First-principles data

CCSD(T)//ωB97X-D3(BJ) predicts that the gas-phase dissociative ionization e⁻ + ZnH(iPr) → ZnH⁺ + iPr + 2 e⁻ (remark: not checked against measurements) has a 0 K thermochemical limit for the reaction of 10.67 eV.

B2GP-PLYP-D3(BJ)//ωB97X-D3(BJ) gives the gas-phase ion-pair formation e⁻ + MgCp → Mg⁺ + Cp⁻ + e⁻ (remark: not checked against measurements) a 0 K thermochemical limit for the reaction of 7.70 eV.

r2SCAN-D4//ωB97X-D3(BJ) predicts that the gas-phase dissociative electron attachment e⁻ + IrI(CO)2 → IrI(CO)⁻ + CO (remark: not checked against measurements) has a 0 K thermochemical limit for the reaction of -0.42 eV.

CCSD(T)//ωB97X-D3(BJ) predicts that the capture of a free electron by vapor-phase PtCl(CO) with dissociation to PtCl⁻ + CO (remark: not checked against measurements) has a 0 K thermochemical limit for the reaction of 0.17 eV.

CCSD(T)//ωB97X-D3(BJ) predicts that the gas-phase dissociative electron attachment e⁻ + Zn(OEt) → Zn + OEt⁻ (remark: not checked against measurements) has a 0 K thermochemical limit for the reaction of -0.36 eV.

r2SCAN-D4//ωB97X-D3(BJ) gives the gas-phase dissociative electron attachment e⁻ + Ru(NMe2)2 → Ru(NMe2) + NMe2⁻ (remark: not checked against measurements) a 0 K thermochemical limit for the reaction of 2.52 eV.

B2GP-PLYP-D3(BJ)//ωB97X-D3(BJ) gives OsF(g) + e⁻ → Os⁻(g) + F(g) (remark: not checked against measurements; includes a large, rough spin-orbit shift) a 0 K thermochemical limit for the reaction of 3.43 eV.

PBE0-D3(BJ)//ωB97X-D3(BJ) gives the gas-phase dissociative electron attachment e⁻ + WCl2(NH2) → WCl(NH2) + Cl⁻ (remark: not checked against measurements; a ground state's spin is unsure) a 0 K thermochemical limit for the reaction of 1.09 eV.